We ran r2SCAN+rVV10 on rescaled PBEsol geometries on the surface step with line direction [0001] on the (10-10) plane of Co [P63/mmc] ((4-1-30) vicinal slab, no reconstruction, step height 1 layer, terrace width 8.6 Å, short first interlayer spacing on the terrace, lowest-energy step-edge termination (PBEsol), minimum coordination number 7 at Co) (remark: such dipoles came out smaller than the few measured ones) and found that its step dipole per period along the edge (positive values lower the work function) is 0.149 D. When the ledge along [01-1] characteristic of vicinal planes tilted towards (111) from the (211) face of W [Im-3m] (obtained from the unreconstructed stepped (533) surface with single-layer steps and 14.6 Å terraces) is calculated with RPBE on rescaled PBEsol geometries (remark: rough, as it depends on the slab's thickness; such dipoles came out smaller than the few measured ones), the step dipole per period along the edge (positive values lower the work function) is 0.158 D.